1. scandium indium aluminum nitride ScIn2AlN4 (Cmmm): DFT (PBEsol) (remark: without LO-TO splitting) highest zone-center phonon 644 cm-1